Calculated properties

Compound  Symmetry  measured  Functional  Remark  Result
CaGeF6  R-3  -  DFT-HSE06  -  theoretical minimum vertical gap between the valence and conduction bands 9.03 eV; theoretical energy gap including spin-orbit interaction 8.99 eV
LiSrY2(BO3)3  P321  -  DFT-r2SCAN  -  E_hull 0.0 meV/atom; cohesive energy 6.67 eV per atom; D_calc 3.79 g/cm^3
Na4CeTb3S8  R-3m  -  r2SCAN shifted to the HSE06 gap  4f levels left out  direct absorption edge (α = 1 μm⁻¹) 3.07 eV; theoretical absorption edge offset above E_g 0.30 eV; direct absorption edge (α = 10 μm⁻¹) 5.47 eV; α_dir(589 nm) 0.00 per μm; ideal solar conversion efficiency of a 0.5 micron thick PV cell without phonon-assisted absorption 3.3 %
PdPtTe4  P2/m  -  r2SCAN+rVV10  -  color coordinate L* 87; redness (a*) -1; color parameter b* 2; chroma C* 2
BaLaB12  P4/mmm  -  DFT-r2SCAN  -  bandwidth of hyperbolic dispersion 0.00 eV; mean interband ε″ (800–2500 nm) 3.1
ScRhPt6  P4/mmm  -  DFT-r2SCAN  -  B_0 236 GPa
Ca2RhVO6  P21/c  -  DFT-r2SCAN  -  principal EFG component V_zz at the Ca site -1.96 ×10²¹ V/m²; η of the EFG at Ca 0.44; Ca quadrupolar coupling magnitude 1.93 MHz; highest pure quadrupole resonance frequency of calcium 0.406 MHz; principal EFG component V_zz at the Rh site 1.70 ×10²¹ V/m²; η of the EFG at Rh 0.54
SrRhBN  P4/nmm  -  DFT-r2SCAN  -  B_0 129 GPa
C4H12Br4PtS2  P21/c  -  r2SCAN+rVV10  -  E_f -0.27 eV per atom
NaBaCr2F9  P21/c  -  r2SCAN+U  -  VB1–VB2 splitting in the spin channel of the VBM 0.00 eV
UOAt  P4/nmm  -  r2SCAN+rVV10  -  electron DOS mass m_de 1.2 m_e; conduction band effective density of states N_c at room temperature 3.2e+19 cm^-3; separation between the lowest conduction band and the next one of the same spin 0.04 eV; opposite-spin CB edge relative to the overall CB minimum 0.31 eV; effective hole mass 3.8 m_e; density-of-states mass m_d* for holes 3.9 m_e
Ba3Sn2As4  C2/c  -  r2SCAN+rVV10  -  electron DOS mass m_de 0.78 m_e; conduction band effective density of states N_c at room temperature 1.7e+19 cm^-3; ΔE to next CB 0.57 eV; effective hole mass 1.1 m_e; density-of-states mass m_d* for holes 2.0 m_e; hole effective density of states (Nv) at room temperature 7.1e+19 cm^-3
SrAgAl  Pnma  -  DFT-r2SCAN  -  wavelength of the dip in R(λ) 620 nm; reflectivity at the dip 58 %
kesterite Ag2ZnGeS4  -  Ag2ZnGeS4 (tetragonal, I-42m): band gap 2.5 eV  GW (G0W0@r2SCAN)  -  theoretical minimum vertical gap between the valence and conduction bands 2.22 eV; quasiparticle weight at the valence band maximum 0.76; quasiparticle renormalization factor Z at the CBM 0.80; theoretical energy gap including spin-orbit interaction 2.21 eV; theoretical lowest direct energy gap with spin–orbit effects 2.21 eV
nickel tellurite  Pnma  -  DFT-HSE06  -  theoretical energy band gap 3.81 eV
half-Heusler TiRhSb  -  -  DFT-r2SCAN  -  CBM effective mass 0.72 m_e
FeCm4OS6  P63mc  -  r2SCAN shifted to the HSE06 gap  -  theoretical absorption edge offset above E_g 0.14 eV; direct absorption edge (α = 10 μm⁻¹) 2.69 eV; α_dir(589 nm) 0.00 per μm; ideal solar conversion efficiency of a 0.5 micron thick PV cell without phonon-assisted absorption 7.7 %
Ba4HfNb9O18  P4/mmm  -  DFT-r2SCAN  -  imaginary part of the interband dielectric function at 0.5 eV 3.8; imaginary part of the interband dielectric function at 0.75 eV 4.3; imaginary part of the interband dielectric function at 1 eV 10; imaginary part of the interband dielectric function at 1.25 eV 7.6; imaginary part of the interband dielectric function at 1.5 eV 9.1; imaginary part of the interband dielectric function at 2 eV 8.6
CaCdFeF6  P42nm  -  r2SCAN+U  -  cell volume per atom 14.4 Å3/atom
Mg3CrN3  Cmcm  -  r2SCAN shifted to the HSE06 gap  -  n(0) 2.90; ε_∞ 8.43; n(589 nm) 3.96; zero-frequency electronic birefringence Δn(0) 0.968; birefringence Δn at 589 nm 3.199; direct absorption edge (α = 1 μm⁻¹) 1.60 eV
C5H12F5N2P  Cc  -  r2SCAN with spin–orbit coupling  -  hole-band spin splitting 0.00 meV; SOC-induced conduction-band spin splitting 0.00 meV
KPuIrO6  Imma  -  r2SCAN+U  -  magnitude of the spin contribution to the plutonium magnetic moment in the presence of SOC 2.08 μB; magnitude of the spin contribution to the iridium magnetic moment in the presence of SOC 0.46 μB; magnitude of the spin contribution to the oxygen magnetic moment in the presence of SOC 0.15 μB; spin contribution to the total magnetic moment with SOC 0.85 μB per formula unit
LaYPTe  R3m  -  r2SCAN+rVV10  -  cell volume per atom 28.2 Å3/atom
La11Pt4In9  Cmmm  -  DFT-r2SCAN  -  d_NN(La–Pt) 2.95 angstrom; smallest indium–indium separation d_min 3.05 angstrom; d_NN(Pt–In) 3.07 angstrom; d_NN(La–In) 3.37 angstrom